At the a photodiode's simulation (drift-diffusion, with HSE06's gap and AMSET on r²SCAN's bands) level, GeTe4Zr in No. 36 (wavelength: 2000, thickness: 2000, diameter: 20, bias: 3, gap: HSE06, bands: semilocal) shows a QE (λ = 2000 nm) of 0.00 % and a bandwidth × quantum efficiency of 0.00 GHz.